First-principles data

[PBEsol (partly with r2SCAN force constants) + T-matrix and Boltzmann transport] zinc-blende InAs (space group F-43m), Te on As's site, charge +1, no free-carrier scattering, 1e20 defects/cm³ (remark: the same calculation in r2SCAN missed its lab check on dopants that give free carriers; the defect's scattering is probably a little low; the host's gap nearly or wholly closes in this functional): mean phonon-defect scattering rate from the force-constant change alone (0.5 THz) = 0.020 ns⁻¹, mean phonon-defect scattering rate from the force-constant change alone (1 THz) = 1.8 ns⁻¹, mean phonon-defect scattering rate from the force-constant change alone (1.5 THz) = 16 ns⁻¹, mean phonon-defect scattering rate from the force-constant change alone (2 THz) = 6.4 ns⁻¹
[HSE06 (partly with r2SCAN force constants) + T-matrix and Boltzmann transport] zinc-blende GeSi, Al substituting for Ge, modeled as ordered, q = -1 defects at 1E20/cm³, no phonon scattering by electrons or holes (remark: the same calculation in r2SCAN missed its lab check on dopants that give free carriers; the real, disordered material conducts heat much less well): mean phonon-defect scattering rate from the force-constant change alone (0.5 THz) = 0.0028 ns⁻¹, mean phonon-defect scattering rate from the force-constant change alone (1 THz) = 0.044 ns⁻¹, mean phonon-defect scattering rate from the force-constant change alone (1.5 THz) = 0.24 ns⁻¹, mean phonon-defect scattering rate from the force-constant change alone (2 THz) = 1.1 ns⁻¹, mean phonon-defect scattering rate from the force-constant change alone (3 THz) = 26 ns⁻¹, mean phonon-defect scattering rate from the force-constant change alone (4 THz) = 18 ns⁻¹
[r2SCAN + T-matrix and Boltzmann transport] beta-CSi, Sn substituting for C, charge state 0, 1×10²⁰ defects per cm³ (remark: this method missed its lab check): mean phonon-defect scattering rate from the force-constant change alone (2 THz) = 0.098 ns⁻¹, mean phonon-defect scattering rate from the force-constant change alone (3 THz) = 0.55 ns⁻¹, mean phonon-defect scattering rate from the force-constant change alone (4 THz) = 2.2 ns⁻¹, mean phonon-defect scattering rate from the force-constant change alone (6 THz) = 23 ns⁻¹, mean phonon-defect scattering rate from the force-constant change alone (8 THz) = 200 ns⁻¹, mean phonon-defect scattering rate from the force-constant change alone (12 THz) = 100 ns⁻¹
[PBEsol (partly with r2SCAN force constants) + T-matrix and Boltzmann transport] diamond cubic Si (space group Fd3̄m, No. 227), substitutional Mg atom, charge state -2, free-carrier scattering neglected, defect concentration 1 × 10²⁰ cm⁻³ (remark: the same calculation in r2SCAN missed its lab check on dopants that give free carriers): mean phonon-defect scattering rate from the force-constant change alone (1 THz) = 0.32 ns⁻¹, mean phonon-defect scattering rate from the force-constant change alone (1.5 THz) = 1.9 ns⁻¹, mean phonon-defect scattering rate from the force-constant change alone (2 THz) = 13 ns⁻¹, mean phonon-defect scattering rate from the force-constant change alone (3 THz) = 200 ns⁻¹, mean phonon-defect scattering rate from the force-constant change alone (4 THz) = 150 ns⁻¹, mean phonon-defect scattering rate from the force-constant change alone (6 THz) = 100 ns⁻¹
[r2SCAN + T-matrix and Boltzmann transport] MgO (space group Fm-3m), K on Mg's site, charge -1, no free-carrier scattering, 1e20 defects/cm³ (remark: this method missed its lab check on dopants that give free carriers; the defect's scattering is probably a little low): mean phonon-defect scattering rate from the force-constant change alone (2 THz) = 0.27 ns⁻¹, mean phonon-defect scattering rate from the force-constant change alone (3 THz) = 1.4 ns⁻¹, mean phonon-defect scattering rate from the force-constant change alone (4 THz) = 4.5 ns⁻¹, mean phonon-defect scattering rate from the force-constant change alone (6 THz) = 31 ns⁻¹, mean phonon-defect scattering rate from the force-constant change alone (8 THz) = 120 ns⁻¹, mean phonon-defect scattering rate from the force-constant change alone (12 THz) = 170 ns⁻¹
[HSE06 (partly with r2SCAN force constants) + T-matrix and Boltzmann transport] zinc-blende BP, Sn substituting for B, charge state +1, free-carrier scattering neglected, defect concentration 1 × 10²⁰ cm⁻³ (remark: the same calculation in r2SCAN missed its lab check on dopants that give free carriers; from a small supercell, whose images affect the defect strongly): mean phonon-defect scattering rate from the force-constant change alone (1.5 THz) = 0.028 ns⁻¹, mean phonon-defect scattering rate from the force-constant change alone (2 THz) = 0.092 ns⁻¹, mean phonon-defect scattering rate from the force-constant change alone (3 THz) = 0.53 ns⁻¹, mean phonon-defect scattering rate from the force-constant change alone (4 THz) = 2.1 ns⁻¹, mean phonon-defect scattering rate from the force-constant change alone (6 THz) = 35 ns⁻¹, mean phonon-defect scattering rate from the force-constant change alone (8 THz) = 120 ns⁻¹
[r2SCAN + T-matrix and Boltzmann transport] cubic diamond (C), substitutional Ce atom, charge state +2, free-carrier scattering neglected, defect concentration 1 × 10²⁰ cm⁻³ (remark: this method missed its lab check on dopants that give free carriers): mean phonon-defect scattering rate from the force-constant change alone (4 THz) = 0.38 ns⁻¹, mean phonon-defect scattering rate from the force-constant change alone (6 THz) = 2.0 ns⁻¹, mean phonon-defect scattering rate from the force-constant change alone (8 THz) = 7.0 ns⁻¹, mean phonon-defect scattering rate from the force-constant change alone (12 THz) = 59 ns⁻¹, mean phonon-defect scattering rate from the force-constant change alone (16 THz) = 210 ns⁻¹, mean phonon-defect scattering rate from the force-constant change alone (24 THz) = 150 ns⁻¹
[r2SCAN + T-matrix and Boltzmann transport] zincite (OZn), Se substituting for O, charge state 0, 1×10²⁰ defects per cm³ (remark: this method missed its lab check): mean phonon-defect scattering rate from the force-constant change alone (1.5 THz) = 2.0 ns⁻¹, mean phonon-defect scattering rate from the force-constant change alone (2 THz) = 13 ns⁻¹, mean phonon-defect scattering rate from the force-constant change alone (3 THz) = 43 ns⁻¹, mean phonon-defect scattering rate from the force-constant change alone (4 THz) = 38 ns⁻¹
[HSE06 (partly with r2SCAN force constants) + T-matrix and Boltzmann transport] rutile SnO2 (space group P42/mnm), C on Sn's site, neutral, C relaxed off the site, like an interstitial beside a vacancy, 1e20 defects/cm³ (remark: the same calculation in r2SCAN missed its lab check): mean phonon-defect scattering rate from the force-constant change alone (1.5 THz) = 9.5 ns⁻¹, mean phonon-defect scattering rate from the force-constant change alone (2 THz) = 48 ns⁻¹, mean phonon-defect scattering rate from the force-constant change alone (3 THz) = 180 ns⁻¹, mean phonon-defect scattering rate from the force-constant change alone (4 THz) = 140 ns⁻¹, mean phonon-defect scattering rate from the force-constant change alone (6 THz) = 190 ns⁻¹, mean phonon-defect scattering rate from the force-constant change alone (8 THz) = 130 ns⁻¹
[PBEsol (partly with r2SCAN force constants) + T-matrix and Boltzmann transport] zinc-blende GaAs (space group F-43m), interstitial H, charge +1, no free-carrier scattering, 1e20 defects/cm³ (remark: the same calculation in r2SCAN missed its lab check on dopants that give free carriers; the defect's scattering is probably a little low; from a small supercell, whose images affect the defect strongly; rough, as an atom is too loosely held to be harmonic): mean phonon-defect scattering rate from the force-constant change alone (0.5 THz) = 0.14 ns⁻¹, mean phonon-defect scattering rate from the force-constant change alone (1 THz) = 5.4 ns⁻¹, mean phonon-defect scattering rate from the force-constant change alone (1.5 THz) = 100 ns⁻¹, mean phonon-defect scattering rate from the force-constant change alone (2 THz) = 45 ns⁻¹, mean phonon-defect scattering rate from the force-constant change alone (3 THz) = 30 ns⁻¹, mean phonon-defect scattering rate from the force-constant change alone (4 THz) = 5.6 ns⁻¹
[r2SCAN + T-matrix and Boltzmann transport] bixbyite In₂O₃, Be substituting for In, In site with C2 symmetry, -1 charge state, Be off-center, free-carrier scattering neglected, defect concentration 1×10²⁰ cm⁻³ (remark: this method missed its lab check on dopants that give free carriers; the defect's scattering is probably a little low): mean phonon-defect scattering rate from the force-constant change alone (0.5 THz) = 0.042 ns⁻¹, mean phonon-defect scattering rate from the force-constant change alone (1 THz) = 0.75 ns⁻¹, mean phonon-defect scattering rate from the force-constant change alone (1.5 THz) = 5.0 ns⁻¹, mean phonon-defect scattering rate from the force-constant change alone (2 THz) = 24 ns⁻¹, mean phonon-defect scattering rate from the force-constant change alone (3 THz) = 83 ns⁻¹, mean phonon-defect scattering rate from the force-constant change alone (4 THz) = 94 ns⁻¹
[r2SCAN + T-matrix and Boltzmann transport] β-N₄Si₃, Al substituting for Si, charge state -1, free-carrier scattering neglected, defect concentration 1 × 10²⁰ cm⁻³ (remark: this method missed its lab check on dopants that give free carriers; the defect's scattering is probably a little low; this method makes the pure crystal's conductivity far too high): mean phonon-defect scattering rate from the force-constant change alone (2 THz) = 0.098 ns⁻¹, mean phonon-defect scattering rate from the force-constant change alone (3 THz) = 1.3 ns⁻¹, mean phonon-defect scattering rate from the force-constant change alone (4 THz) = 2.0 ns⁻¹, mean phonon-defect scattering rate from the force-constant change alone (6 THz) = 15 ns⁻¹, mean phonon-defect scattering rate from the force-constant change alone (8 THz) = 49 ns⁻¹, mean phonon-defect scattering rate from the force-constant change alone (12 THz) = 57 ns⁻¹
[HSE06 (partly with r2SCAN force constants) + T-matrix and Boltzmann transport] zinc-blende AlSb, B substituting for Al, charge state 0, 1×10²⁰ defects per cm³ (remark: the same calculation in r2SCAN missed its lab check): mean phonon-defect scattering rate from the force-constant change alone (0.5 THz) = 0.020 ns⁻¹, mean phonon-defect scattering rate from the force-constant change alone (1 THz) = 0.43 ns⁻¹, mean phonon-defect scattering rate from the force-constant change alone (1.5 THz) = 4.7 ns⁻¹, mean phonon-defect scattering rate from the force-constant change alone (2 THz) = 27 ns⁻¹, mean phonon-defect scattering rate from the force-constant change alone (3 THz) = 77 ns⁻¹
[PBEsol (partly with r2SCAN force constants) + T-matrix and Boltzmann transport] 2H-AlN, interstitial Li atom, charge state +1, free-carrier scattering neglected, defect concentration 1 × 10²⁰ cm⁻³ (remark: the same calculation in r2SCAN missed its lab check on dopants that give free carriers; the defect's scattering is probably a little low): mean phonon-defect scattering rate from the force-constant change alone (2 THz) = 0.12 ns⁻¹, mean phonon-defect scattering rate from the force-constant change alone (3 THz) = 0.65 ns⁻¹, mean phonon-defect scattering rate from the force-constant change alone (4 THz) = 2.1 ns⁻¹, mean phonon-defect scattering rate from the force-constant change alone (6 THz) = 15 ns⁻¹, mean phonon-defect scattering rate from the force-constant change alone (8 THz) = 68 ns⁻¹, mean phonon-defect scattering rate from the force-constant change alone (12 THz) = 55 ns⁻¹
[PBEsol (partly with r2SCAN force constants) + T-matrix and Boltzmann transport] zinc-blende BN, Hf substituting for B, charge state +1, free-carrier scattering neglected, defect concentration 1 × 10²⁰ cm⁻³ (remark: the same calculation in r2SCAN missed its lab check on dopants that give free carriers; the defect's scattering is probably a little low; from a small supercell, whose images affect the defect strongly): mean phonon-defect scattering rate from the force-constant change alone (3 THz) = 1.5 ns⁻¹, mean phonon-defect scattering rate from the force-constant change alone (4 THz) = 5.8 ns⁻¹, mean phonon-defect scattering rate from the force-constant change alone (6 THz) = 57 ns⁻¹, mean phonon-defect scattering rate from the force-constant change alone (8 THz) = 400 ns⁻¹, mean phonon-defect scattering rate from the force-constant change alone (12 THz) = 200 ns⁻¹, mean phonon-defect scattering rate from the force-constant change alone (16 THz) = 130 ns⁻¹
[PBEsol (partly with r2SCAN force constants) + T-matrix and Boltzmann transport] GaInO₄Zn (space group R3m, No. 160), P substituting for Zn, modeled as ordered, q = +3 defects at 1E20/cm³, no phonon scattering by electrons or holes (remark: the same calculation in r2SCAN missed its lab check on dopants that give free carriers; the defect's scattering is probably a little low; the real, disordered material conducts heat much less well): mean phonon-defect scattering rate from the force-constant change alone (0.5 THz) = 0.12 ns⁻¹, mean phonon-defect scattering rate from the force-constant change alone (1 THz) = 2.0 ns⁻¹, mean phonon-defect scattering rate from the force-constant change alone (1.5 THz) = 13 ns⁻¹, mean phonon-defect scattering rate from the force-constant change alone (2 THz) = 88 ns⁻¹, mean phonon-defect scattering rate from the force-constant change alone (3 THz) = 110 ns⁻¹, mean phonon-defect scattering rate from the force-constant change alone (4 THz) = 120 ns⁻¹